DFT results

substitutional N on the O site in amorphous In-Zn-O (In:Zn = 2:1), at an O site originally bonded to Zn at 1.87 Å, In at 2.04 Å, Zn at 2.05 Å / HSE06 hybrid DFT (remark: a learned potential made the glass; not checked against measurements, and a related check on crystals missed; one site in one model) / reaction energy for filling the oxygen vacancy with ½N2 (charge state 0 → -1, Fermi level at the CBM, negative if favorable): 1.89 eV / reaction energy for filling the oxygen vacancy with ½N2 (charge state +2 → -1, Fermi level at the CBM, negative if favorable): 1.03 eV
aluminum nitride AlN [P63mc, hexagonal], Zn on Al's site at the prismatic stacking fault on (11-20), shift vector 1/2[1-101], supercell charge -1 / PBEsol on r²SCAN geometries (remark: not checked against measurements) / segregation energy at the site closest to the fault plane (negative = bound): -0.243 eV